Q: What does DFT-r2SCAN give for Mg2Zr2C (P-3m1)?
A: The magnetic moment is 0.00 μB/atom.

Task: estimate the r2SCAN+U result for rhombohedral cobalt platinum oxide (Co2Pt3O8) (R-3m).
Answer: magnetic moment 0.00 μB/atom

Q: What does DFT-r2SCAN give for orthorhombic silver platinum oxide (AgPtO3) (Cmmm)?
A: The magnetic moment is 0.00 μB/atom.

Q: What does DFT-r2SCAN give for trigonal ordered Hf0.5Ti2.5C2N (P3m1)?
A: The magnetic moment is 0.00 μB/atom.

Task: estimate the r2SCAN+U result for triclinic Ba15GdLiNi15O32 (P1).
Answer: magnetic moment 0.00 μB/atom

Task: estimate the DFT-r2SCAN result for Y3O4 (Cmcm).
Answer: magnetic moment 0.00 μB/atom

Task: estimate the DFT-r2SCAN result for Ti3MoSiB7 (Cmcm).
Answer: magnetic moment 0.00 μB/atom

Q: What does DFT-PBEsol give for orthorhombic As4Ba2O2TaTi3 (Cmmm)?
A: The magnetic moment is 0.00 μB/atom.

Q: What does DFT-r2SCAN give for CsCa3Pt (P21/c) (remark: the magnetic order is undecided)?
A: The magnetic moment is 0.05 μB/atom.

Q: What does DFT-r2SCAN give for CsTb3Ni8As8 (P4/mmm) (remark: 4f moments left out)?
A: The magnetic moment is 0.00 μB/atom.

Q: What does DFT-r2SCAN give for hexagonal B10HgNb2O2Ti4 (P-6m2)?
A: The magnetic moment is 0.00 μB/atom.

Q: What does r2SCAN+rVV10 give for monoclinic Ag8AuCd2GdGe4Se8Te8 (C2) (remark: the magnetic order is undecided)?
A: The magnetic moment is 0.22 μB/atom.

Q: What does r2SCAN+rVV10 give for triclinic cesium zirconium iodide (CsZr2I5) (P-1)?
A: The magnetic moment is 0.00 μB/atom.

Q: What does r2SCAN+rVV10 give for orthorhombic strontium calcium copper hydride (SrCaCuH5) (Ama2)?
A: The magnetic moment is 0.00 μB/atom.

Q: What does r2SCAN+rVV10 give for ScAl13As14 (R3)?
A: The magnetic moment is 0.00 μB/atom.

Q: What does DFT-r2SCAN give for Na2Ta2WS6 (Cmc21)?
A: The magnetic moment is 0.00 μB/atom.

Q: What does r2SCAN+rVV10 give for Li2SbAsO4F4 (P-1)?
A: The magnetic moment is 0.00 μB/atom.

Task: estimate the r2SCAN+rVV10 result for Rb4(O2)3 (P1) (remark: the magnetic order is undecided).
Answer: magnetic moment 0.10 μB/atom

Q: What does DFT-r2SCAN give for tetragonal SSi29 (I-4)?
A: The magnetic moment is 0.00 μB/atom.

Task: estimate the DFT-r2SCAN result for RbBa7Sc4Nb4O24 (P-4m2) (remark: the magnetic order is undecided).
Answer: magnetic moment 0.02 μB/atom

Q: What does DFT-r2SCAN give for triclinic copper niobium oxide (Cu3Nb2O8) (P-1)?
A: The magnetic moment is 0.00 μB/atom.

Q: What does r2SCAN+rVV10 give for rhombohedral S2Sc5Se6 (R-3m)?
A: The magnetic moment is 0.00 μB/atom.

Task: estimate the DFT-r2SCAN result for orthorhombic thorium uranium carbide (Th3UC4) (Cmmm) (remark: the magnetic order is undecided).
Answer: magnetic moment 0.00 μB/atom

Task: estimate the DFT-r2SCAN result for monoclinic HfNb15O80V15W (Pm).
Answer: magnetic moment 0.00 μB/atom